DFT results

Task: estimate the HSE06 result for a silicon vacancy close to the interface between a SiO2 overlayer and 4H-SiC(1-100) (1.0 Å deep in the 4H-SiC at interface 1, bonded to 3 C atoms and 1 O atoms) (remark: one site in one model; the defect moves or rebonds away from this site; this method missed its lab check).
Answer: isotropic C-13 hyperfine coupling of the atom with the most spin at charge state +3 113.8 MHz